{"formula": "tetragonal Hf₂Nb₂In", "sg": "I4/mmm, #139", "case": "point defect Al_In, sublattice concentration 1/5", "xc": "DFT-PBEsol", "DOS near EF (about ±0.4 eV) [states/eV per atom]": 0.876}
{"formula": "orthorhombic WP", "case": "point defect Ag_W, sublattice concentration 1/16", "xc": "DFT-r2SCAN", "DOS near EF (about ±0.4 eV) [states/eV per atom]": 0.439}